Within r²SCAN+rVV10, a lead adatom on platinum (100) is found to have an energy change on swapping places with a surface atom of 0.760 eV. a silicon adatom on tungsten (211) was studied in GGA-PBEsol, where its energy change on swapping places with a surface atom equals 1.030 eV.